DFT results

r2SCAN predicts that Ga2InSb3 (I-4m2, #119) ((100) plane strained biaxially by +1.2%) (remark: without LO-TO splitting) has a top zone-centre optical mode of 210 cm^-1.
PBE+rVV10L gives HfZrN2 (Fdd2) (remark: doubtful: it includes the strain energy of another functional's geometry) an E_f of -1.82 eV per atom.